First-principles data

r²SCAN+rVV10 predicts that Si substituting for Hf at the 180° domain wall on (110) in ferroelectric orthorhombic (Pca2_1) Hf₀.₅Zr₀.₅O₂ (with the tetragonal pattern reversed and the polar layers in register, cations ordered in planes that alternate along c, charge 0, defect at (0, 0, 0) of the non-polar parent's cell, one defect per 74 Å² of wall) (remark: not checked against measurements; the wall is held partway through a step, so it depends on the defects' spacing) has a defect binding energy at the domain wall, where positive values favor binding of 0.379 eV.

LDA on r²SCAN+rVV10 geometries gives a vacancy of O at the head-to-tail 90° domain wall on (101) in tetragonal PbTiO3 (defect at (0.5, 0, 0.5) in the nonpolar prototype cell, charge +2, areal density on the wall of 1 per 89 Å²) (remark: not checked against measurements; the periodic cell distorts the wall's potential step; uncorrected for its images' field, which can attract the wall) a defect binding energy at the domain wall, where positive values favor binding of 0.273 eV and an abs(E_domain 1 − E_domain 2) of the defect of 0.008 eV.

r²SCAN+rVV10 predicts that Zr on the Al site at the 180° domain boundary on the (112̄0) plane in wurtzite AlN (one defect of charge +1 per 107 Å² of armchair inversion boundary) (remark: not checked against measurements; uncorrected for its images' field, which can attract the wall) has a defect binding energy at the domain wall, where positive values favor binding of 0.037 eV and an abs(E_domain 1 − E_domain 2) of the defect of 0.000 eV.

r²SCAN+rVV10 gives Si on the Al site at the 180° domain boundary on the (101̄0) plane in wurtzite AlN (IDB*-type inversion domain wall (zigzag), defect in the +1 charge state, areal defect density 1/93 Å⁻²) (remark: not checked against measurements; uncorrected for its images' field, which can attract the wall) a defect binding energy at the domain wall, where positive values favor binding of 0.094 eV and an abs(E_domain 1 − E_domain 2) of the defect of 0.000 eV.